Computed values

Formula  System  Method  Remark  BE(W 4f7/2) relative to the Fermi edge with single-line experimental calibration [eV]  ΔEB(W 4f7/2) relative to the substrate line [eV]
O-covered W(110) (0.50 ML, threefold sites, 2×1)  surface W atom (bonded to 2 O and 10 W, and to O of the adsorbate; 1.1 Å below the adsorbate-free surface's top heavy atom) beside reacted HCOOH (split into CH2O (on W) and O (on W)), 0.88 nm⁻² coverage  RPBE ΔSCF on r2SCAN+rVV10 geometries  its lab check passed, but had no case like this; other products may be lower  32.03  0.64